Simulation summary

With vdW-DF-cx, we obtain for Na substituting for Ba in BaSbSe2F (P21/c) (1 in 8) a calculated widest DOS gap near the Fermi level EF of 1.084 eV and a calculated occupied-unoccupied gap of 0.000 eV.
Calculations on the (010) monoclinic PbS2Sn surface (C2/m) (film thickness 4.1 Å) with WC yield an E_vac − E_VBM of 4.62 eV.
Calculations on a neutral Te vacancy defect (VTe) (site 5 of 6) in trigonal CdTe6Zn5 (P3m1) (supercell of 36 atoms) with DFT-HSE06 yield a calculated widest DOS gap near the Fermi level EF of 1.893 eV and a calculated occupied-unoccupied gap of 1.893 eV.
With BEEF-vdW, we obtain for a neutral Hg vacancy defect (VHg) (site 2 of 2) in rhombohedral Cd4Hg2SSe5 (R3) (supercell of 24 atoms) (remark: doubtful: the moment doesn't fit the electron count, so bands are partly filled on this k-mesh) a cell spin magnetic moment of 1.389 μB and a largest single-site spin moment (m_max) of 0.159 μB.
With PET-OMat-S (machine-learned potential), we obtain for a neutral Zr vacancy defect (VZr) (15-fold site) in monoclinic NiSb4SnZr10 (C2) (32-atom simulation cell, with respect to the elemental phases) an E_f of 1.75 eV.
With r2SCAN+rVV10, we obtain for the (100) tetragonal GaLa2Ni2 surface (P4/mbm) (film thickness 3.6 Å) a work function φ of 2.43 eV.
Calculations on Mn3Al9Si (P63/mmc) with DFT-r2SCAN yield a formation enthalpy of -0.25 eV/atom.
Calculations on monoclinic La8SSb2SeTe4 (C2/m) with DFT-r2SCAN yield an average distance from Se to its 6 nearest neighbors of 3.103 Å and an average distance from S to its 6 nearest neighbors of 3.024 Å.
Calculations on trigonal HfInNTi (P-3m1) with HSE12 yield a calculated VBM–CBM gap of 0.00 eV.
Calculations on orthorhombic ordered ZnTe0.5Se0.5 (Pmc2_1) with Stillinger-Weber (force field) yield an isotropic shear modulus μ (Hill approximation) of 31.76 GPa, a Young's modulus (Voigt–Reuss–Hill average) of 83.40 GPa, a highest Gamma-point phonon wavenumber of the calculated cell of 317.3 cm-1, a ν (Hill average) of 0.313, a longitudinal sound speed in the polycrystalline material of 4.620 km/s and a S-wave velocity of the polycrystalline material of 2.410 km/s.
With AM05, we obtain for the (101) surface of scheelite-type LuVO4 (I41/a) (9.0 Å film) an electron affinity of 2.85 eV.
Calculations on a Ti atom occupying a Zr lattice site (TiZr) in hexagonal Ge2Ni3Zr (P6_3/mmc) (1 of 6 replaced) with r2SCAN+SOC yield a substitution energy of 0.97 eV.
Calculations on the neutral C interstitial (C_i) in tetragonal FePt14Ta (P4/mmm) (supercell of 32 atoms) with DFT-HSE06 yield a cell spin magnetic moment of 14.87 μB and a largest single-site spin moment (m_max) of 3.821 μB.
Calculations on the (100) surface of LaIr2GaGe (P4/nmm) (12.6 Å film) with DFT-HSE06 yield a density of electronic states g(E) within roughly 0.2 eV on either side of the Fermi level of 0.404 states/eV per atom.
Calculations on the (11-20) rhombohedral InMg2N surface (R-3m) (film thickness 4.8 Å) with optB88-vdW yield a work function φ of 3.85 eV.
Calculations on a thin (010)-oriented layer of MnB4 (manganese tetraboride) (roughly 11 Å in thickness, outermost B sites occupied by Ga) with DFT-PBEsol (remark: doubtful) yield a magnetic moment of 0.02 Bohr magnetons per atom.